Q: What does r2SCAN meta-GGA give for NaCu2O2 (space group Pnma)?
A: The average on-site force constant of Na is 70 N/m, the average on-site force constant of Cu is 194 N/m and the average on-site force constant of O is 193 N/m.